Q: What does r2SCAN+rVV10 give for the etch step *RuF2 + *F → RuF3(g) (the Ru is an adatom, and takes F from the terrace) on RuAl(110) with 1.0 fluorine atoms per square nanometre on the terrace (1.00 nm² cell) (remark: not checked against measurements; a higher saddle may lie on the way; a structure isn't fully relaxed; r2SCAN+rVV10's magnetism here may be an artefact; the open-shell product is less sure)?
A: The overall activation barrier including product desorption (maximum energy increase from any state to a subsequent one) is 5.40 eV.

Q: What does ωB97M-V//ωB97X-D3(BJ) give for the gas-phase dissociation SbH2(NMe2)⁺ → SbH2 + NMe2⁺ (rearranged) (remark: not checked against measurements)?
A: The dissociation energy D_0 is 0.18 eV.

Q: What does DFT (r2SCAN) give for Ge diffusion by exchange with a vacancy in Ti$_2$AlC (P6$_3$/mmc, hexagonal) (on Al's site, paired with a vacancy of Al) (remark: not checked against measurements; activation energies built on it missed their lab check)?
A: The barrier to migration parallel to the (001) plane is 0.93 eV and the E$_{saddle}$,max (solute hops) − E$_{min}$ (solute–vacancy pair) is 0.66 eV.

Q: What does RPBE//rev-vdW-DF2 give for RhH(PF3)4 adsorbed on Rh(111) precovered with 5.7 CO per nm² (1.57 nm² cell) (remark: the same calculation in rev-vdW-DF2 missed its lab check on clean surfaces)?
A: The adsorption energy E$_{ads}$ (negative = bound) is 2.22 eV.

Q: What does hybrid DFT (HSE06) give for an intact Hf–O bond close to the HfO$_2$/Si(001) interface (1.7 Å into the amorphous HfO2 from interface 1, the upper (001) face of Si against HfO2, total charge 0, reaction: among the atoms of Hf-O + H2O, a step that breaks Si-O, Hf-O and O-H and forms Si-O, Si-O and O-H) (remark: one path at one site in one model; not checked against measurements)?
A: The initial-state energy on the reaction path, measured from the bare neutral site and isolated H$_2$O is 0.43 eV and the relative energy of the final state (zero: separated neutral site and H$_2$O gas molecule) is 1.85 eV.

Q: What does optB86b-vdW on r2SCAN geometries give for a Sc substitutional on Au in purple plague (Fm$\bar{3}$m, cubic) (remark: not checked against measurements)?
A: The Sc impurity formation energy, referenced to bulk Sc and bulk Au is 2.96 eV.

Task: estimate the RPBE//rev-vdW-DF2 result for H loss from SiH$_2$I$_2$* to give SiHI$_2$* and H* on the Si-terminated (111) facet of CoSi$_2$ already carrying 6.3 I adatoms per nm² (1.12 nm² cell) (remark: the layer rearranges into a lower form than its reference; the layer has a lower arrangement that the search missed).
Answer: reverse activation barrier from the separately adsorbed products 0.80 eV

Q: What does G0W0@ωB97X-D3(BJ)//ωB97X-D3(BJ) give for gaseous SiClBr (name: bromochlorosilylene)?
A: The ionisation energy of occupied level 1, counted from the highest, degenerate levels grouped is 9.9 eV, the ionisation energy of occupied level 2, counted from the highest, degenerate levels grouped is 11.1 eV, the ionisation energy of occupied level 3, counted from the highest, degenerate levels grouped is 11.4 eV, the ionisation energy of occupied level 4, counted from the highest, degenerate levels grouped is 12.9 eV, the ionisation energy of occupied level 5, counted from the highest, degenerate levels grouped is 13.7 eV and the ionisation energy of occupied level 6, counted from the highest, degenerate levels grouped is 16.8 eV.

Task: estimate the r2SCAN on r2SCAN+rVV10 geometries result for a freestanding (101)-oriented Hf$_{0.5}$Zr$_{0.5}$O$_2$ thin film 8 cation layers thick, cut from the ferroelectric orthorhombic Pca2_1 phase (polar axis c, Hf and Zr in alternate planes, with 1 NH3 taken up on each face per 37 Å² cell) (remark: not checked against measurements; it may have no barrier to the lower form; sensitive to the arrangement of H; only metastable).
Answer: E$_{vac}$(P+ face) − E$_{vac}$(P− face) -1.89 eV

Q: What does DFT (r2SCAN) give for B on Ga's site next to Mn on Ga's site in wurtzite GaN (P63mc) (charge -1, C1 symmetry)?
A: The minimum B-N bond distance at the defect site is 1.585 angstrom and the total spin moment m$_{spin}$ is 5 μB.

Q: What does CCSD(T)//ωB97X-D3(BJ) give for the gas-phase dissociative electron attachment e⁻ + SeMePh → SeMe + Ph⁻ (remark: not checked against measurements)?
A: The thermodynamic threshold (T = 0 K) is 2.06 eV.

Q: What does r2SCAN+rVV10 give for the reaction Ga-O + NH3 → Ga-NH2 + H-O of one molecule with one Ga-O bond in amorphous InGaZnO4 (at one 1.85 Å bond picked for a low product, with the attacked Ga bonded to 5 O, and the leaving O to 1 Ga and 2 In at angles of 97° and 150° to the bond) (remark: not checked against measurements; a learned potential made the glass; other bonds change too; the search is unsure in glasses with a metal; includes a lasting rearrangement of the glass)?
A: The encounter complex energy relative to the infinitely separated molecule and glass is -0.27 eV.

Q: What does DD-PBE0 on r2SCAN geometries give for an extra Rh atom in amorphous SiO2 of ordinary density, built by bond switching (charge +1, mean over cells) (remark: not checked against measurements; the glass is a bond-switching model)?
A: The overall barrier to travel 10 Å from the most stable position is 0.63 eV.

Task: estimate the B2GP-PLYP-D3(BJ)//ωB97X-D3(BJ) result for the gas-phase dissociative electron attachment e⁻ + TeMe(OSiMe3) → Te(OSiMe3)⁻ + CH3 (remark: not checked against measurements).
Answer: thermodynamic threshold (T = 0 K) 0.22 eV

Q: What does DFT-PBEsol give for a Pt monomer on Al(110) (remark: the same calculation in r2SCAN+rVV10 missed its lab check on metal adatoms; the adatom is metastable, as it's lower once it enters or rearranges the surface)?
A: The adatom adsorption energy, E$_{ads}$ = E(slab+atom) − E(slab) − E(atom) is -8.063 eV.

Q: What does DFT (r2SCAN) give for an O atom (bonded to 1 In and 2 Ga; 3.13 Å from the defect) at an O vacancy (charge 0; the missing O was bonded to 1 In and 2 Ga; nearest metals In at 1.5 Å, Ga at 1.8 Å, Ga at 2.5 Å, Ga at 3.0 Å and Ga at 3.6 Å) in a-InGaO (In:Ga = 1:1) (remark: such values missed their lab check; a learned potential made the glass)?
A: The ¹⁷O quadrupole coupling constant (C_Q) is 4.42 MHz and the electric-field-gradient (EFG) asymmetry η is 0.32.

Q: What does LAK on r2SCAN geometries give for an O atom (neighbours Zn at 1.90 Å (which has 4 O), Zn at 1.92 Å (4 O), Zn at 2.02 Å (5 O), Zn at 2.16 Å (5 O); 3.2 Å from the defect) at interstitial H (charge -1; as H on metal; nearest metals Zn at 1.7 Å, Ga at 1.7 Å, Ga at 3.2 Å, Ga at 3.3 Å and Ga at 3.4 Å) in a-GaZnO (Ga:Zn = 2:1) (remark: such values missed their lab check; a learned potential made the glass; usually not the lowest form at this charge; includes a lasting rearrangement of the glass)?
A: The ¹⁷O quadrupole coupling constant (C_Q) is 2.32 MHz and the electric-field-gradient (EFG) asymmetry η is 0.19.

Q: What does B2GP-PLYP-D3(BJ)//ωB97X-D3(BJ) give for gaseous CuCp(NCMe) (name: (acetonitrile)(cyclopentadienyl)copper) (remark: not checked against measurements)?
A: The vertical electron detachment energy of the rearranged anion is 2.10 eV.

Task: estimate the r2SCAN+rVV10 result for diffusion of the interstitial N along the coincidence interface of Al-terminated θ-CuAl2(001) with two sheets of graphene (matched at 3:20 surface cells, rotated by 15°, graphene strained by 3.5% and -0.4%) (remark: the same calculation in r2SCAN missed its lab check; an idealized interface).
Answer: E$_{segr}$ vs the same defect in bulk CuAl$_2$ (<0 = bound) 0.09 eV

Q: What does rev-vdW-DF2//r2SCAN+rVV10 give for the reaction Sc(hfac)3* + 3 H* (on O) → Sc vacancy holding 3 H + Sc(hfac)3(g) at a top Sc atom (originally bonded to 5 O) on clean Sc$_2$O$_3$(111) slab with the bixbyite structure (1.67 nm² cell) (remark: not checked against measurements; a state may be metastable; crowded by its periodic images; the last uptake includes an O atom's return to its site)?
A: The desorption energy of the etching product is 4.02 eV.

Q: What does RPBE on r2SCAN geometries give for Fe in an interstitial position in tantalum (P4$_2$/mnm, tetragonal) (remark: not checked against measurements)?
A: The solution energy of Fe relative to bulk Fe is 1.43 eV.

Task: estimate the DFT (r2SCAN) result for a Ge substitutional on N in zirconium nitride (Fm$\bar{3}$m, cubic).
Answer: Bader charge on Ge -1.73 e, μ(Ge) 0 μB, Ω$_{rel}$ 15.7 Å3 and closest Ge-Zr contact 2.46 angstrom

Task: estimate the HSE06 on r2SCAN geometries result for a Zn atom (bonded to 5 O; to 6 O without the defect; 2.72 Å from the defect) at interstitial H (charge -1; as a hydroxyl; nearest metals Ga at 2.4 Å, Ga at 2.6 Å, Zn at 2.7 Å, Ga at 3.0 Å and Ga at 3.2 Å) in a-GaZnO (Ga:Zn = 5:1) (remark: such values missed their lab check; a learned potential made the glass; metals trap two of the electrons; includes a lasting rearrangement of the glass).
Answer: ⁶⁷Zn NQCC (C_Q) 20.1 MHz

Q: What does r2SCAN on r2SCAN+rVV10 geometries give for an F atom (in F3Ti; bonded to Ti; one of 3 alike) of the adsorbed product of the step N-H* + TiF4 → N-TiF3* + HF on (111) surface of TiN with a full NH overlayer where the next nitrogen layer would lie (coverage 1.08 per nm²) (remark: an idealized termination; the product may have lower forms)?
A: The Bader charge on F in the ground state is -0.68 e, the Bader charge on F in the core-hole state, including the charge of the hole is 0.01 e and the core-hole-induced increase in the adsorbate's Bader electron count (overestimates CT) is 0.57.